According to r2SCAN meta-GGA, the La-Co-Sn compound La4Co2Sn5 in #12 has a La 5d PDOS per atom integrated over occupied states of 2.2, a band center ε_5d − E_F of occupied La states of -2.14 eV, a La 4f PDOS per atom integrated over occupied states of 0.2, a band center ε_4f − E_F of occupied La states of -1.51 eV, a Co 3d PDOS per atom integrated over occupied states of 7.8 and a band center ε_3d − E_F of occupied Co states of -2.27 eV.
According to r2SCAN meta-GGA, scandium platinum silicide (ScPt2Si2) in #12 has an average volume of scandium atoms by Bader partitioning of 11.4 Å3, an average volume of platinum atoms by Bader partitioning of 22.6 Å3 and an average volume of silicon atoms by Bader partitioning of 12.9 Å3.
According to r2SCAN meta-GGA, the Mn-Fe compound Mn3Fe in #139 has a V_zz(Fe) of -8.19 ×10²¹ V/m² and an EFG asymmetry parameter η at the Fe site of 0.00.
At the r2SCAN meta-GGA level, lithium silver oxide (LiAgO2) in #131 shows a minimum lithium–oxygen bond distance d_min of 1.91 angstrom and a minimum silver–oxygen bond distance d_min of 2.01 angstrom.
According to r²SCAN+rVV10, C11H11N3O3 in #4 has a ΔH_f of -0.15 eV/atom.
According to r2SCAN meta-GGA, nickel aluminum sulfide (NiAlS2) in #24 has a minimum nickel–sulfur bond distance d_min of 2.22 angstrom and a minimum aluminum–sulfur bond distance d_min of 2.25 angstrom.
According to r2SCAN meta-GGA, neodymium cobalt silicide (NdCo2Si2) in #139 has a bare conduction-electron plasma energy E_p of 4.09 eV, a lowest unscreened intraband plasma energy over electric-field directions of 3.38 eV, a ħω of the lowest plasmon of 16.45 eV, a −ε′/ε″ (633 nm) of 0.01, a solar energy absorption of an opaque layer of 48 % and a daylight transmittance of a 10 nm film of 37 %.
At the r2SCAN meta-GGA level, the Ca-In-Ga compound Ca2InGa6 in #164 shows a Ga 4p PDOS per atom integrated over occupied states of 2.3 and a band center ε_4p − E_F of occupied Ga states of -3.36 eV.